the gas-phase ion-pair formation e⁻ + Pt(CO)3(NH3) → Pt(CO)2(NH3)⁻ (as loosely held pieces) + CO⁺ + e⁻ by PBE0-D3(BJ)//ωB97X-D3(BJ) (remark: not checked against measurements) -> thermochemical threshold energy at 0 K 14.02 eV
short-circuited TiN(111)/Pca2_1-Hf0.5Zr0.5O2(001)/TiN(111) heterostructure with each electrode terminated by its Ti plane, 8 cation planes thick, ordered alloy, rock-salt TiN strained to fit the film, abrupt single-domain model, polarization counted from cubic fluorite, with Ti in place of all the outermost cations at its top interface, polarized toward the top interface by RPBE on r2SCAN+rVV10 geometries (remark: the same calculation in HSE06 missed its lab check; sensitive to spin; the film became distorted at an interface) -> electron barrier (interface that the polarization points away from) 0.79 eV, electron barrier (interface that the polarization points toward) 0.57 eV, hole barrier (interface that the polarization points away from) 3.36 eV, hole barrier (interface that the polarization points toward) 3.58 eV
MoCl + Cl channel of gas-phase MoCl2 dissociation by B2GP-PLYP-D3(BJ)//ωB97X-D3(BJ) (remark: not checked against measurements) -> bond dissociation energy at 0 K 3.95 eV
initially bare C-type (bixbyite) Y2O3(111) after HCl adsorption to a surface coverage of 6.2 per square nanometer, removal of one surface atom as H2O(g), 1.94 nm² supercell by r2SCAN+rVV10 (remark: not checked against measurements; a rebuilt layer, which a real surface needn't reach; an upper bound) -> removal energy (at the easiest site found, with any ligands taken from the surface) 0.77 eV
ion-pair production in the gas phase (e + NiHBr → NiBr⁺ + H⁻ + e) by ωB97M-V//ωB97X-D3(BJ) (remark: not checked against measurements; a ground state's spin is unsure) -> thermochemical threshold energy at 0 K 10.51 eV
cubic zirconium mononitride (Fm-3m), vacancy-assisted Ni migration, substitutional on the N site, paired with V_N by DFT-r2SCAN -> Bader charge of Ni (in the lowest state) -1.81 e, magnetic moment of Ni (in the lowest state) 0.0 μB, relaxation volume (in the lowest state) 9.9 Å³, shortest Ni-Zr distance (in the lowest state) 2.37 Å
IrI2 adsorbate on Ir(111) by RPBE//rev-vdW-DF2 (remark: the same calculation in rev-vdW-DF2 missed its lab check) -> formation energy (against Ir(s), HI(g) and H2(g)) -1.16 eV
periodic bulk crystal of SnF4 (I4/mmm), etch reaction SnF4(s) + HI(g) → SnF3I(g) + HF(g) by r2SCAN+rVV10 -> overall reaction energy per atom removed 1.38 eV
the gas-phase dissociative ionization e⁻ + Si(NH2)(OMe) → Si(NH2) + OCH3⁺ (rearranged) + 2 e⁻ by B2GP-PLYP-D3(BJ)//ωB97X-D3(BJ) (remark: not checked against measurements) -> thermochemical threshold energy at 0 K 11.77 eV
nitrogen vacancy near the interface of silicon (001) with Si3N4, 0.1 Å on the Si side of interface 1, site bonded to 3 Si atoms by DFT-HSE06 (remark: one site in one model; this method missed its lab check) -> transition level above valence band of Si (+1/0) 0.36 eV, transition level below conduction band of Si (+1/0) 0.77 eV, transition level above valence band of amorphous Si3N4 (+1/0) 1.86 eV, transition level below conduction band of amorphous Si3N4 (+1/0) 2.58 eV, transition level above valence band of Si (0/-1) 0.80 eV, transition level below conduction band of Si (0/-1) 0.32 eV
α-aluminum oxide, Be-for-Al substitution, in the q = -1 charge state by DFT-r2SCAN (remark: such values missed their lab check, which had only other elements) -> initial-state Al 2p binding-energy shift from the perfect crystal (mean over 3 atoms 2.9 Å from the defect's centre) -0.50 eV, initial-state Al 2p binding-energy shift from the perfect crystal (mean over 3 atoms 3.0 Å from the defect's centre) -0.29 eV, initial-state Al 2p binding-energy shift from the perfect crystal (one atom 3.1 Å from the defect's centre) -0.99 eV, initial-state Al 2p binding-energy shift from the perfect crystal (mean over 3 atoms 3.9 Å from the defect's centre) -0.67 eV
amorphous InGaZnO4, O atom (neighbours In at 2.07 Å (which has 5 O), In at 2.14 Å (6 O), In at 2.17 Å (6 O)), quenched structure 8, no defects, broadening of 1 eV, energy axis shifted so the ZnO peak matches experiment by r2SCAN with half a core hole (remark: such values missed their lab check; a learned potential made the glass) -> onset of the O K-edge absorption (where the cross-section reaches 0.25 Mb) 531.01 eV, centroid of the O K-edge absorption (over 528 to 548 eV) 538.20 eV, peak energy of the O K-edge absorption (1st of 2 peaks) 533.2 eV, peak energy of the O K-edge absorption (2nd of 2 peaks) 538.1 eV
Cu (Fm-3m), cleavage through a sheet of Mo on Cu sites in the (111) plane, 4.52 Mo per nm² or 1 per 4 primitive cells of the plane, neutral cell, cut between atomic planes 2.06 Å apart by PBEsol on rescaled r2SCAN geometries (remark: not checked against measurements; may be of another magnetic state) -> change in the rigid work of separation per Mo atom (from the pure crystal's) 0.25 eV, peak traction (in rigid separation, estimated at r2SCAN's peak opening) 25.3 GPa, relative change in the peak traction (from the pure crystal's, estimated at r2SCAN's peak opening) 6.7 %
asymmetric Σ3 (55-1)/(117) [1-10] tilt boundary in diamond-cubic silicon by DFT-HSE06 (remark: not checked against measurements; may not be converged; may depend on the cell's size) -> work of separation 2.60 J/m²
tetragonal Sn2Sc (I41/amd), after r2SCAN structural relaxation by PBEsol + Boltzmann transport with a constant relaxation time (remark: the same calculation in r2SCAN missed its lab check on Hall coefficients for a constant mean free path; so anisotropic that a polycrystal's value can lie far from the mean) -> ordinary weak-field Hall coefficient at 295 K (negative if electron-like) (field along a) -2.38 ×10⁻¹⁰ m³/C, ordinary weak-field Hall coefficient at 295 K (negative if electron-like) (field along c) -0.907 ×10⁻¹⁰ m³/C, ordinary weak-field Hall coefficient at 295 K (negative if electron-like) (averaged over directions) -1.89 ×10⁻¹⁰ m³/C
Y-doped tetragonal (P42/nmc) HfO2 with Y on 6.25% of cation sites and compensating vacancies on 1.56% of O sites, epitaxial constraint: polar phase (001), biaxial strain +2%, orientation of lowest energy for this phase, 1 SQS, Hf30Y2O63 by r2SCAN+rVV10 (remark: the tetragonal cell is distorted, and is tetragonal only on average) -> volume per cation site 34.73 Å³, mean in-plane stress (positive if tensile) 3.6 GPa